Within PET-OMat-S (machine-learned potential), CLi4N3PSi (Amm2) is found to have an ω_max(Γ) of the simulation cell of 1941 cm^-1.

Within DFT (PBE), the (100) facet of CoMgO2 (Pmn21) (6.6 Å film) (remark: not the ground state) is found to have an electron affinity (EA) of 3.80 eV.

Within rev-vdW-DF2, the (010) surface of FeB-type HfSi (Pnma) (5.6 Å film) is found to have a work function Φ of 4.05 eV.

Within r2SCAN+D3(BJ), TiPBr (P3m1) is found to have a formation energy from the elements of -1.03 eV per atom.

Within DFT (PBE), C3VZr2 (Immm) (remark: doubtful: it includes the strain energy of another functional's geometry) is found to have a formation energy from the elements of -0.64 eV per atom.

Within DFT-LDA, Hf3TiC4 (R-3m) is found to have a formation energy from the elements of -0.98 eV per atom.

The (100) surface of CaMnO3 (Pnma) (8.0 Å film) was studied in DFT (PBE) (remark: not the ground state), where its surface energy σ equals 0.96 J/m^2.

Within DFT (PBE), the (001) facet of C3TiZr2 (Immm) (14.6 Å film) is found to have a surface energy σ of 3.14 J/m^2.

NaSi2 (P4132) was studied in r2SCAN meta-GGA, where its calculated E_gap (HOMO-LUMO) equals 0.000 eV.

Within SevenNet-l3i5 (machine-learned potential), AgCuLi4Sb2 (R3m) is found to have a B0 of 48 GPa.

Within DFT (PBE), the (111) facet of L12 Fe3Ni (Pm-3m) (6.0 Å film) is found to have a work function Φ of 4.69 eV.

Within DFT (PBE), a (11-20) film of C2WZr (about 9 Å thick (on the ordered crystal's own axes), with Ta for the outermost W) is found to have a work function Φ of 3.67 eV.

Cl8Hg3S2Sb2 (C2/m) was studied in rVV10, where its average volume per atom equals 27.1 Å³ per atom.

The (11-20) surface of Mg2CdZnO4 (P3m1) (5.0 Å film) was studied in HSE06 hybrid DFT, where its electron affinity (EA) equals 3.33 eV.

Within DFT (PBE), TaNbC2 (R-3m) is found to have a formation energy from the elements of -0.64 eV per atom.

Within LAK, Hf_Zr in CWZr (P3m1) (1 in 9) (remark: doubtful: it includes the strain energy of another functional's geometry) is found to have a substitutional energy of -0.25 eV.